First-principles data

[r2SCAN+rVV10] C₈H₁₄N₄O₄S₂Zn (space group C2/c): elastic constant (C46) = 9.5 GPa